Computed values

Pt2Ta5Zr (P-4m2); MACE-MPA-0 (machine-learned potential); Hill-averaged shear modulus G_H 86.88 GPa; Hill Young's modulus E_H 233.1 GPa; elastic constant C11 401.9 GPa; elastic constant C12 167.9 GPa; elastic constant C13 164.8 GPa; elastic constant C33 407.4 GPa